First-principles data

We ran r2SCAN on V33Cr3B16As6 [I4] and found that its formation energy from the elements is -0.75 eV atom⁻¹.
When NiYZn$_{4}$ [Cccm] is calculated with r2SCAN, the ρ is 7.17 g/cm^3, the formation energy ΔE$_{cp}$ relative to the most competing phases is 30 meV per atom, the cohesion energy is 2.80 eV atom⁻¹ and the total density of states (TDOS) at E$_{F}$ is 0.48 per eV per atom.
We ran r2SCAN on Ta7Si [Pmmm] and found that its ρ is 15.40 g/cm^3, its formation energy ΔE$_{cp}$ relative to the most competing phases is 40 meV per atom, its cohesion energy is 7.75 eV atom⁻¹ and its total density of states (TDOS) at E$_{F}$ is 0.85 per eV per atom.
We ran r2SCAN+rVV10 on BeSb$_{2}$Zn [P4$_{2}$/mmc] and found that its magnetic moment per atom is 0.00 μ_B/atom.
We ran r2SCAN on CoYZn$_{4}$ [R3m] (remark: the magnetic order is undecided) and found that its maximum local magnetic moment is 0.49 Bohr magnetons, its saturation magnetic polarisation J$_{s}$ is 0.00 T, its absolute DOS spin polarization at E$_{F}$ is 0.00 % and its energy advantage of parallel spin alignment over the best alternative arrangement is -0.8 meV per magnetic atom.
When RhMo2Te4 [P-1] is calculated with r2SCAN+rVV10, the formation energy from the elements is -0.33 eV atom⁻¹.
We ran r2SCAN on AuGeSn$_{5}$ [R3m] and found that its ρ is 6.72 g/cm^3, its formation energy ΔE$_{cp}$ relative to the most competing phases is 92 meV per atom, its cohesion energy is 3.32 eV atom⁻¹ and its total density of states (TDOS) at E$_{F}$ is 0.39 per eV per atom.
When Cr$_{2}$Mo$_{4}$O$_{9}$ [P$\bar{3}$c1] (transition: Néel) is calculated with HSE06 fit to orders, Monte Carlo, the T_N (HSE06, fit to magnetic configurations) is 1065 K.